Calculated properties

short-circuited W(110)/HfO2(001)/W(110) capacitor with a polar Pca2_1 film, 8 cation planes thick, bcc W strained to fit the film, abrupt single-domain model, polarization counted from cubic fluorite, with 1 O added for each outermost cation at its top interface, polarized toward the top interface, at the interface that the polarization points toward
functional: r2SCAN+rVV10
remark: not checked against measurements
number of contacts from film O to electrode W, normalized by interface area: 29.3 per nm²
minimum distance between O in the film and W in the electrode: 2.03 Å
average O–W contact length (O in the film, W in the electrode): 2.18 Å
number of contacts from film Hf to electrode W, normalized by interface area: 30.6 per nm²
minimum distance between Hf in the film and W in the electrode: 2.99 Å
average Hf–W contact length (Hf in the film, W in the electrode): 3.44 Å